First-principles data

The (010) surface plane of Cd<sub>2</sub>HgS<sub>3</sub> (Cmc2<sub>1</sub>) (slab thickness = 10.8 Å) was studied in SevenNet-0+D3(BJ) (machine-learned potential), where its surface energy equals 0.4 J/m2.
Within HISS, the (110) surface plane of CaScAu<sub>4</sub> (P4/mmm) (slab thickness = 10.1 Å) (remark: doubtful: it includes the strain energy of another functional's geometry) is found to have a surface energy of 0.8 J/m2.
The (100) surface plane of Cs<sub>2</sub>NbSeCl<sub>5</sub> (I4mm) (slab thickness = 10.9 Å) was studied in GGA-PBEsol, where its surface energy equals 0.1 J/m2.
Within PET-MAD-S 1.6 (machine-learned potential), the (101) surface plane of Sr<sub>3</sub>Au<sub>2</sub>Sn (P4/mmm) (slab thickness = 14.4 Å) is found to have a surface energy of 0.8 J/m2.
Within HSE06, the (110) surface plane of Nb<sub>4</sub>Mn<sub>5</sub>Al (P4/mmm) (slab thickness = 8.6 Å) (remark: doubtful: it includes the strain energy of another functional's geometry) is found to have a surface energy of 1.3 J/m2.
Within MACE-MPA-0 (machine-learned potential), the (110) surface plane of La<sub>2</sub>AsTe (P4/mmm) (slab thickness = 9.4 Å) is found to have a surface energy of 0.5 J/m2.
The (10-10) surface plane of Pt<sub>5</sub>Ni (P-62m) (slab thickness = 16.3 Å) was studied in GGA-PBEsol, where its surface energy equals 2.2 J/m2.
The (010) surface of TaNbMoP3 (Cm) (6.5 Å film) was studied in r²SCAN, where its surface energy equals 2.5 J/m2.
Within HISS, the (110) surface plane of KCuH<sub>2</sub> (C2/m) (slab thickness = 12.5 Å) (remark: doubtful: it includes the strain energy of another functional's geometry) is found to have a surface energy of 0.4 J/m2.
The (100) surface of CeRh2B2C (I4/mmm) (3.8 Å film) was studied in GGA-PBEsol, where its surface energy equals 2.1 J/m2.
The (010) surface plane of Rb<sub>2</sub>PdO<sub>2</sub> (Cmc2<sub>1</sub>) (slab thickness = 22.3 Å) was studied in r²SCAN, where its surface energy equals 0.6 J/m2.
Within HSE06, the (0001) surface of PdAu3 (P63/mmc) (9.4 Å film) (remark: doubtful: it includes the strain energy of another functional's geometry) is found to have a surface energy of 0.9 J/m2.